Calculated properties

tetragonal Zn5In2Te8 (I-4m2)
functional: DFT (r2SCAN)
r2SCAN gap without the coupling: 1.13 eV

rhombohedral ZrCu8In3 (R3m)
functional: DFT (r2SCAN)
interband ε2 (0.5 eV): 69
interband ε2 (0.75 eV): 65
interband ε2 (1 eV): 77
interband ε2 (1.25 eV): 64
interband ε2 (1.5 eV): 45
interband ε2 (2 eV): 24

CsYSiO4 (P21/m)
functional: DFT (r2SCAN)
field gradient Vzz (Si): -2.08 ×10²¹ V/m²
field gradient's asymmetry (Si): 0.57

Dy3CuGeSe7 (P63)
functional: DFT (r2SCAN)
remark: 4f levels left out
energy above hull: 7 meV/atom
density: 6.98 g/cm³
observed: density 7.118 g/cm³ (hexagonal, single crystal, calculated from X-ray cell)

orthorhombic ordered Rb0.75Na0.25Br (Cmmm)
functional: r2SCAN+rVV10
nearest neighbours (Na–Br): 3.11 Å
nearest neighbours (Rb–Br): 3.32 Å

monoclinic MoRhPt4 (C2/m)
functional: DFT (r2SCAN)
states at the Fermi level per eV per atom of its element (Mo 4d): 1.54
states at the Fermi level per eV per atom of its element (Rh 4d): 2.03
states at the Fermi level per eV per atom of its element (Pt 5d): 0.80

orthorhombic CaCu2O4 (Pmna)
functional: GW (G₀W₀@r2SCAN)
theoretical band gap: 2.35 eV

tetragonal VPd9Au2 (P4/mmm)
functional: DFT (r2SCAN)
volume: 15.2 Å³ per atom

CsUSe3 (Pm-3m)
functional: hybrid DFT (HSE06)
theoretical least direct gap: 1.07 eV

monoclinic Tl2NpPuSe4 (P2/m)
functional: hybrid DFT (HSE06)
theoretical band gap: 1.80 eV

tetragonal MgGa6 (P4/mmm)
functional: DFT (r2SCAN)
mean Bader basin volume (Mg): 6.2 Å³
mean Bader basin volume (Ga): 20.5 Å³

BaSr3Mn4O12 (P-6m2)
functional: r2SCAN+U
gap slope with pressure: 20.0 meV/GPa
theoretical gap slope with log volume: -2.72 eV
theoretical least direct gap slope with log volume: -2.72 eV
log moment slope with log volume: 0.41
hydrostatic bulk modulus: 136 GPa